DFT results

formula; system; functional; remark; binding energy E_b of the fluorine 1s level with respect to the vacuum level of the surface without adsorbates (calibrated to one measured line) [eV]
(001) facet of monoclinic-phase HfO₂, fluorinated to 7.6 bridging F per nm²; "F atom (in C5HF6O2; bonded to C, and to Hf of the surface) of reacted hexafluoroacetylacetone (enol) (split into C5HF6O2 (on Hf) and H (on O)), coverage 0.95 per nm²"; PBEsol ΔSCF on r²SCAN+rVV10 geometries; "its lab check passed, but had no case like this; one of several forms of this termination; the surface is metastable, as it has a lower form; other products may be lower"; 693.92